First-principles data

* water-solvated [Cu(C2H3O2)2(H2O)3] complex, square pyramidal, doublet, ligand bound by 2 carboxyl O; ligand, in any protonation state: acetate: ωB97M-V/SMD//B3LYP-D4 with no outer waters HOMO energy level (E_HOMO) -10.258 eV, lowest unoccupied MO energy (orbital may be spatially diffuse) -0.519 eV, solvation energy from a continuum solvent model -90.4 kJ mol⁻¹, μ 3.59 D
* clean (110) surface of RuAl, surface Ru atom (bonded to 6 Al and 4 Ru, and to Cl and Mo of the adsorbate; 0.2 Å above the adsorbate-free surface's top heavy atom) beside reacted MoOCl4 (split into Cl3MoO (on Al and Ru) and Cl (on Al and Ru)), coverage = 1.00/nm2: PBEsol ΔSCF on r²SCAN+rVV10 geometries (remark: its lab check passed, but had no case like this; its calibration, in a metal, may not carry over; other products may be lower) BE(Ru 3d5/2) relative to the Fermi edge with single-line experimental calibration 278.92 eV